DFT results

Within MACE-MPA-0 (machine-learned potential), TaTiC (P-3m1) (remark: without LO-TO splitting) is found to have a highest phonon wavenumber at q = 0 (without LO–TO splitting) of 552 cm⁻¹.
Within PBE, YNbO4 (Cmmm, #65) is found to have a heat of formation of -3.06 eV/atom.
Within PBE, FeNbO2S2 (Pm, #6) (pressurized to 8 GPa) is found to have a mean density of states in a window of roughly ±0.2 eV centred on EF of 0.435 states/eV per atom, a near-EF spin polarization of 8.68 % and a maximum site-projected spin moment of 0.553 Bohr magnetons.
2H-SiC ((0001) biaxial strain, ε = +1.5%) was studied in PBEsol, where its min. optical phonon freq. at Γ (imag. as negative) equals 252.9 cm⁻¹.
InGa3As4 (P3m1) was studied in PBE, where its heat of formation equals -0.29 eV/atom.
Within SevenNet-0 (machine-learned potential), Sr2CaFeO4 (Pmmm) is found to have a cell volume per atom of 15.8 A^3/atom.
Na2HCl (R-3m, #166) ((0001) biaxial strain, ε = +3%) was studied in PBEsol, where its (0001) out-of-plane strain equals -1.821 %.
TiTaRuCo5 (Pmm2, #25) ((100) biaxial strain, ε = +2%) was studied in MACE-MPA-0 (machine-learned potential), where its strain energy per atom equals 7.464 meV/atom and its mean in-plane normal stress in the tension-positive convention equals 4.620 GPa.